Simulation summary

NbMnRuIr(110) [F-43m], 6.5 Å thick; DFT (PBEsol); surface formation energy: 2.48 J/m²
Nb6VPt(100) [I4/mmm], 11.4 Å thick; optB88-vdW (remark: doubtful: it includes the strain energy of another functional's geometry); surface formation energy: 2.38 J/m²
LiRhSe2(10-10) [P-3m1], 16.3 Å thick; AM05 (remark: doubtful: it includes the strain energy of another functional's geometry); surface formation energy: 0.83 J/m²
Ta4CoSi(101) [P4/mcc], 7.7 Å thick; DFT (PBEsol); surface formation energy: 2.99 J/m²
Pt5Cu(010) [Cmmm], 17.4 Å thick; WC (remark: doubtful: it includes the strain energy of another functional's geometry); surface formation energy: 2.11 J/m²
LaTaGe [P4/nmm], (100) surface, 8.1 Å film; r²SCAN+SOC (remark: doubtful: it includes the strain energy of another functional's geometry); surface formation energy: 1.52 J/m²
MgTiAu4(010) [Cmmm], 4.3 Å thick; DFT (r2SCAN); surface formation energy: 1.42 J/m²
L12 TiPt3(311), 3.5 Å thick; hybrid DFT (HSE06) (remark: doubtful: it includes the strain energy of another functional's geometry); surface formation energy: 2.33 J/m²
Fr2NbSeBr5(100) [I4mm], 11.3 Å thick; r²SCAN+SOC (remark: doubtful: it includes the strain energy of another functional's geometry); surface formation energy: 0.10 J/m²
YGaN2(11-20) [P3m1], 5.3 Å thick; DFT (PBEsol); surface formation energy: 1.06 J/m²
Sr2Pd2Zn3(110) [C2/m], 11.4 Å thick; hybrid DFT (HSE06) (remark: doubtful: it includes the strain energy of another functional's geometry); surface formation energy: 0.92 J/m²
InAlS2(100) [C2], 20.0 Å thick; mBEEF (remark: doubtful: it includes the strain energy of another functional's geometry); surface formation energy: -0.08 J/m²
Rb2OsO4(101) [I-42m], 10.2 Å thick; hybrid DFT (HSE06); surface formation energy: 0.11 J/m²
PdAu4Al(010) [Amm2], 6.0 Å thick; SevenNet-0 (machine-learned potential); surface formation energy: 0.96 J/m²
Pb2SeTe(100) [Pmn21], 9.1 Å thick; SevenNet-l3i5 (machine-learned potential); surface formation energy: 0.20 J/m²
Ti4SnC2Se(11-20) [P-6m2], 4.8 Å thick; hybrid DFT (HSE06) (remark: doubtful: it includes the strain energy of another functional's geometry); surface formation energy: 2.04 J/m²
AuAgCu2(110) [Pmmm], 6.6 Å thick; PET-OMat-S (machine-learned potential); surface formation energy: 1.00 J/m²
SrSiAs2(110) [I-42d], 5.0 Å thick; DFT (r2SCAN); surface formation energy: 0.53 J/m²
KLiCu2Cl4(001) [I222], 12.0 Å thick; DFT-LDA; surface formation energy: 0.20 J/m²
La3P2S(11-20) [P-3m1], 10.5 Å thick; r²SCAN+SOC; surface formation energy: 1.24 J/m²
Hf4TiC2N3(010) [Immm], 9.0 Å thick; hybrid DFT (HSE06) (remark: doubtful: it includes the strain energy of another functional's geometry); surface formation energy: 1.52 J/m²
La6In2N(111) [Fm-3m], 5.8 Å thick; HISS (remark: doubtful: it includes the strain energy of another functional's geometry); surface formation energy: 0.80 J/m²
BaPt2Sb2 [C2/m], (110) surface, 4.8 Å film; DFT (PBEsol); surface formation energy: 0.63 J/m²
Ta4C2N [R-3m], (11-20) surface, 7.8 Å film; MACE-MPA-0 (machine-learned potential); surface formation energy: 2.66 J/m²